First-principles data

## Na3TlI4 (Cmmm, No. 65)
DFT-LDA results
ΔHf: -1.34 eV atom⁻¹

## In3AlP2N2 (Cmm2, No. 35)
SCAN results
calculated band gap: 0.00 eV

## beta-As2Te3 (R-3m), -1.6% biaxial strain in the (0001) plane
rVV10 results
E(ε) − E(0): 3.621 meV per atom
direction-averaged in-plane stress σip (positive for tension): -1.252 GPa

## Cu3Ga (Pm-3m, No. 221)
optB88-vdW results
lowest ω_opt(Γ) (< 0 if imaginary): 138.9 1/cm

## V2CGe (R3m, No. 160)
rSCAN results
density of states N(E) averaged over approximately EF ± 0.2 eV: 0.645 states/eV per atom
average electron speed at the Fermi level: 2.942 10⁵ m/s
energy per atom referenced to the P63/mmc structure: 35.56 meV per atom

## Ti4MoS5Se5 (P3m1, No. 156)
rVV10 results
mean atomic volume: 20.7 A^3/atom

## CuAu-type InGaAs2
r²SCAN results
calculated Eg (direct): 0.287 eV
measured: Ga0.5In0.5As (alloy, F-43m): band gap 0.72 eV (polycrystal, 300 K, direct, n = 5e16 to 2.5e18 cm-3, photoconductivity)

## LiCuSc2Se4 (I-42m, No. 121), [100]–[001] shear strain: +5.4%
GGA-PBEsol results
remark: without LO-TO splitting
maximum zone-center phonon frequency (no LO-TO splitting): 324 1/cm